When Ti5Ni3Li4O16 (P2/m, monoclinic) is calculated with r²SCAN+U, the largest atomic moment is 1.65 μB, the magnetisation is 0.16 T and the lead of parallel spins over the best other order is 1 meV per magnetic atom.
We ran r²SCAN+U on the (10-14) surface of layered LiCrO2 (R-3m) and found that its surface energy is 1.3 J/m2.
We ran r²SCAN+rVV10 on CaHg3 (P63/mmc) and found that its energy of formation is -0.5 eV/atom. As measured, it has a formation enthalpy of -180 kJ/mol (298 K, Knudsen effusion mass spectrometry).
When tetragonal dimagnesium titanate is calculated with r²SCAN, the density is 3.57 g/cm³, the energy above competing phases is 6 meV/atom and the cohesive energy is 5.94 eV/atom. Measurements on it find a density of 3.52 g/cm³ (tetragonal).
When hafnium molybdate (HfMo2O8) (C2/m, monoclinic) is calculated with r²SCAN+rVV10, the lattice thermal conductivity along a at 300 K by the Boltzmann equation in r2SCAN is 2.14 W/(m K), the lattice thermal conductivity along b at 300 K by the Boltzmann equation in r2SCAN is 3.07 W/(m K), the lattice thermal conductivity along c at 300 K by the Boltzmann equation in r2SCAN is 1.54 W/(m K), the free path beyond which half of the heat is carried at 300 K by the Boltzmann equation in r2SCAN is 10.6 nm, the mean lattice thermal conductivity with one isotope of each element at 300 K by the Boltzmann equation in r2SCAN is 2.26 W/(m K) and the share of the heat-carrying phonons' scattering that is by four-phonon collisions at 300 K by the Boltzmann equation in r2SCAN is 24.1 %.
When SnTaTi2(001) (Cmcm, orthorhombic) is calculated with r²SCAN, the surface energy is 1.9 J/m2.
When dithallium pentasulfide (Tl2S5) (P2_12_12_1, orthorhombic) is calculated with DD-RSH-CAM with spin-orbit coupling, the theoretical band gap is 2.6 eV. As measured, Tl2S5 (phase not stated) has a band gap of 1.5 eV.
When Sn2HgBeAs4 (I-42m, tetragonal) (temperature: 300) is calculated with Boltzmann equation in the hybrid HSE06, the mean width of the phonons, as a share of their frequency, at 300 K by the Boltzmann equation in HSE06 is 1.02 % and the share of the lattice thermal conductivity that is tunnelling between modes at 300 K by the Boltzmann equation in HSE06 is 0.89 %.
We ran r²SCAN+rVV10 on Ag2Ba2Te3 (C2/m, monoclinic) and found that its volume is 33 Å³/atom.
We ran r²SCAN on SnCd6O8 (Fm-3m, cubic) and found that its lattice thermal conductivity in its best direction at 300 K by the Boltzmann equation in r2SCAN is 4.28 W/(m K).
We ran r²SCAN on OsPrBa2O6 (C2/m, monoclinic) and found that its volume is 16 Å³/atom.
When Co5Ga6 (Immm) is calculated with PBEsol, the energy of formation is -0.3 eV/atom.
When BaAg(SO4)2 (C2/m) is calculated with r²SCAN, the energy of formation is -1.7 eV/atom.
When Zr3O(20-21) (P6_322, hexagonal) is calculated with r²SCAN, the surface energy is 2.0 J/m2.
We ran anisotropic Eliashberg theory in r²SCAN on Zr4N3 (C2/m, monoclinic) and found that its superconducting temperature by anisotropic Eliashberg theory in r2SCAN, with any correction for spin-orbit coupling is 1.3 K.
We ran r²SCAN on Pd6TiLi(101) (P4/mmm, tetragonal) and found that its work function is 4.4 eV.